Computed values

1. beta-GaS (#194), tellurium substituting for sulfur, 1 out of 16: r2SCAN+D3(BJ) substitution energy 1.22 eV
2. Pb2Sn4S3Se3 (P2/m): PBEsol formation energy -0.48 eV per atom
3. Ce-Ir-In compound CeIrIn<sub>5</sub> (#123), tin substituting for indium (12-fold site), 1 out of 20: PET-OMat-S (machine-learned potential) substitution energy -0.21 eV
4. Sr-Zn-In-Ga compound SrZn<sub>2</sub>InGa (#107): r2SCAN+SOC density of states within about 0.2 eV of the Fermi level 0.321 states/eV per atom
5. manganese silver sulfide (MnAg<sub>3</sub>S<sub>4</sub>) (#121), (100) surface, 14.0 Å thick film: r2SCAN work function 5.90 eV
6. Pt<sub>6</sub>Ge<sub>3</sub>Si (#12), gold substituting for platinum (next to 3 Ge, 5 Pt and 2 Si), 1 out of 18: OFR2 density of states within about 0.4 eV of the Fermi level 0.344 states/eV per atom
7. montebrasite (AlHLiO₅P), neutral Li-on-Al antisite defect (Li_Al) (site 1 of 2), 36 atoms per supercell: r2SCAN+rVV10 net spin moment of the cell 2 μB, largest spin moment on one atom 0.242 μB
8. Hf<sub>4</sub>SSe<sub>4</sub>Te<sub>3</sub> (#1), neutral hafnium vacancy defect (next to 2 S and 4 Se), cell size N<sub>atoms</sub> = 24: r2SCAN+D3(BJ) (remark: doubtful: the cell, or its vacuum, may be too small for this result) mean outward shift of the defect site's first shell of neighbours 0.110 Å, largest shift of a host atom 0.692 Å
9. Ta-Ni compound Ta<sub>6</sub>Ni<sub>7</sub> (#166), (10-11) surface, 8.2 Å thick film: r2SCAN calculated band gap 0.00 eV
10. Co4Ag5Cu3 (P3m1), Au substituting for Ag (site 5 of 5), 20% Au: TASK density of states within about 0.4 eV of the Fermi level 0.564 states/eV per atom, spin polarisation near the Fermi level -56.43 %, net spin moment of the cell 7.895 μB, largest spin moment on one atom 2.069 μB
11. Ti-Cu compound TiCu<sub>3</sub> (#194): EAM (force field) volume 13.3 Å³ per atom
12. Ra2AuO3 (Immm), (001) surface, 20.1 Å film: MGGAC calculated band gap 0.00 eV